{"formula": "tetragonal ordered Hf0.5Zr0.5C", "sg": "P4/mmm", "xc": "DFT (r2SCAN)", "mean phonon frequency (Hf) [cm-1]": 154, "mean phonon frequency (Zr) [cm-1]": 225, "mean phonon frequency (C) [cm-1]": 545}
{"formula": "NiAs-type cobalt(II) selenide", "sg": "P6_3/mmc", "xc": "DFT (r2SCAN)", "mean phonon frequency (Co) [cm-1]": 158, "mean phonon frequency (Se) [cm-1]": 144}
{"formula": "Tutton salt Tl2Mn(SO4)2·6H2O", "xc": "r2SCAN+U+rVV10", "mean phonon frequency (Tl) [cm-1]": 43, "mean phonon frequency (Mn) [cm-1]": 179, "mean phonon frequency (H) [cm-1]": 1690, "mean phonon frequency (S) [cm-1]": 663, "mean phonon frequency (O) [cm-1]": 443}
{"formula": "rhombohedral CsCeS2", "sg": "R-3m", "xc": "r2SCAN+rVV10", "mean phonon frequency (Cs) [cm-1]": 61, "mean phonon frequency (Ce) [cm-1]": 112, "mean phonon frequency (S) [cm-1]": 196}